Simulation summary

Compound & Symmetry & Case & Theory & Remark & Result \\
\hline
hexagonal titanium silicocarbide & P6$_{3}$/mmc & substitutional Ca impurity at the Si site & r²SCAN & not checked against measurements & solution energy of Ca relative to bulk Ca and bulk Si 2.81 eV \\
hexagonal palladium silicide & P$\bar{6}$2m & substitutional Li impurity at the Si site, the lowest of the inequivalent sites, rich limits set by the pure elements or spontaneous vacancies, ignoring other compounds & PBEsol on r²SCAN geometries & not checked against measurements & dissolution energy of Li from bulk Li (Pd-rich) -1.18 eV; dissolution energy of Li from bulk Li (Si-rich) 1.11 eV \\
NiAl & Pm-3m & Cd on Ni's site & optB86b-vdW on r²SCAN geometries & not checked against measurements & solution energy of Cd relative to bulk Cd and bulk Ni 2.65 eV \\
hexagonal vanadium mononitride & P$\bar{6}$m2 & substitutional Pt impurity at the vanadium site, rich limits set by the pure elements or spontaneous vacancies, ignoring other compounds & PBEsol on r²SCAN geometries & not checked against measurements & dissolution energy of Pt from bulk Pt (V-rich) 6.08 eV; dissolution energy of Pt from bulk Pt (N-rich) 3.32 eV \\
cubic cobalt disilicide & Fm$\bar{3}$m & substitutional Sb impurity at the Si site, rich limits set by the pure elements or spontaneous vacancies, ignoring other compounds & PBEsol on r²SCAN geometries & not checked against measurements & dissolution energy of Sb from bulk Sb (Co-rich) 0.86 eV; dissolution energy of Sb from bulk Sb (Si-rich) 1.72 eV \\
trigonal divanadium nitride & P$\bar{3}$1m & substitutional Mn impurity at the N site, the lowest of the inequivalent sites, rich limits set by the pure elements or spontaneous vacancies, ignoring other compounds & r²SCAN & not checked against measurements & dissolution energy of Mn from bulk Mn (V-rich) 2.91 eV; dissolution energy of Mn from bulk Mn (N-rich) 6.19 eV \\
excess Co atom in non-crystalline Hf$_{2}$Si$_{2}$O$_{5}$N$_{2}$ & - & charge +2, Fermi level at mid-gap, mean over cells' lowest sites & DD-PBE0 on r²SCAN geometries & not checked against measurements; a learned potential made the glass & incorporation energy relative to an isolated Co atom -3.14 eV \\
tetragonal ditungsten nitride & I4$_{1}$/amd & substitutional Si impurity at the W site & optB86b-vdW on r²SCAN geometries & not checked against measurements; the host's order may not be its lowest & solution energy of Si relative to bulk Si and bulk W 0.27 eV \\
cubic molybdenum & Im$\bar{3}$m & substitutional Bi dopant & RPBE on r²SCAN geometries & not checked against measurements & dissolution energy of Bi, referenced to bulk Bi 2.40 eV \\
excess Co atom in non-crystalline La$_{2}$Hf$_{2}$O$_{7}$ & - & charge +1, Fermi level at mid-gap, mean over cells' lowest sites & r²SCAN & not checked against measurements; a learned potential made the glass; the glass settled further in some cells & dissolution energy relative to bulk Co 1.19 eV; incorporation energy relative to an isolated Co atom -3.43 eV \\
GeSe$_{2}$ with an amorphous structure & - & one Xe atom, at one cell's lowest site, centred 3.31 Å from the nearest atom of the undisturbed glass, closest contact Xe to Se 3.61 Å & rev-vdW-DF2 on r²SCAN+rVV10 geometries & not checked against measurements; a learned potential made the glass & solution energy (relative to the free gas, negative if bound) -0.09 eV \\
Ta$_{2}$O$_{5}$ with an amorphous structure & - & one Kr atom, at one cell's lowest site, centred 2.34 Å from the nearest atom of the undisturbed glass, closest contact Kr to O 2.70 Å & rev-vdW-DF2 on r²SCAN+rVV10 geometries & not checked against measurements; a learned potential made the glass & solution energy (relative to the free gas, negative if bound) 1.26 eV \\
cubic purple gold & Fm$\bar{3}$m & substitutional Pt impurity at the Au site, rich limits set by the pure elements or spontaneous vacancies, ignoring other compounds & PBEsol on r²SCAN geometries & not checked against measurements & dissolution energy of Pt from bulk Pt (Au-rich) -1.40 eV; dissolution energy of Pt from bulk Pt (Al-rich) -2.75 eV \\
cubic titanium monocarbide & Fm$\bar{3}$m & substitutional Bi impurity at the C site & RPBE on r²SCAN geometries & not checked against measurements & Bi impurity formation energy, referenced to bulk Bi and diamond 7.97 eV \\
cubic nickel disilicide & Fm$\bar{3}$m & substitutional Ge impurity at the Si site & optB86b-vdW on r²SCAN geometries & not checked against measurements & solution energy of Ge relative to bulk Ge and bulk Si 0.40 eV \\
excess Na atom in non-crystalline Ni$_{50}$Zr$_{50}$ & - & relaxed from the largest voids, mean over sites & PBEsol on r²SCAN geometries & not checked against measurements; a learned potential made the glass & dissolution energy relative to bulk Na 2.22 eV \\
an extra Co atom in amorphous silicon oxycarbide with 9% C and no H & - & charge +2, Fermi level at mid-gap, mean over cells' lowest sites & r²SCAN+rVV10 on r²SCAN geometries & not checked against measurements; the glass is a bond-switching model & dissolution energy relative to bulk Co 3.86 eV; incorporation energy relative to an isolated Co atom -1.03 eV \\
IrSi & Pnma & V on Ir's site & RPBE on r²SCAN geometries & not checked against measurements & solution energy of V relative to bulk V and bulk Ir 0.66 eV \\
an extra Ti atom in amorphous Al2O3 & - & charge +2, Fermi level at mid-gap, mean over cells' lowest sites & PBEsol on r²SCAN geometries & not checked against measurements; a learned potential made the glass & dissolution energy relative to bulk Ti -0.52 eV; incorporation energy relative to an isolated Ti atom -6.34 eV \\
cubic vanadium monocarbide & Fm$\bar{3}$m & oxygen trapped by the carbon vacancy, O next to 6 V, including the vacancy's formation, O taken from H2O with release of H2, removed C referred to the pure element & RPBE on rescaled r²SCAN geometries & not checked against measurements; run without spin, though r2SCAN would give the crystal moments & solution energy E$_{sol}$ excluding zero-point energy -0.40 eV; ZPE-corrected solution energy (ZPE from r2SCAN) -0.63 eV \\
NbAl3 & I4/mmm & Ca on Nb's site & RPBE on r²SCAN geometries & not checked against measurements & solution energy of Ca relative to bulk Ca and bulk Nb 2.50 eV \\
cubic platinum dialuminide & Fm$\bar{3}$m & substitutional Bi impurity at the Pt site, rich limits set by the pure elements or spontaneous vacancies, ignoring other compounds & r²SCAN & not checked against measurements & dissolution energy of Bi from bulk Bi (Pt-rich) 3.33 eV; dissolution energy of Bi from bulk Bi (Al-rich) 0.44 eV \\
excess Ti atom in non-crystalline AlN & - & charge 0, mean over cells' lowest sites & PBEsol on r²SCAN geometries & not checked against measurements; a learned potential made the glass; this method may prefer other sites & dissolution energy relative to bulk Ti 0.81 eV; incorporation energy relative to an isolated Ti atom -5.01 eV \\
TiSi2 & Cmcm & Bi on Ti's site, rich limits set by the pure elements or spontaneous vacancies, ignoring other compounds & r²SCAN & not checked against measurements & dissolution energy of Bi from bulk Bi (Ti-rich) 7.36 eV; dissolution energy of Bi from bulk Bi (Si-rich) 5.95 eV \\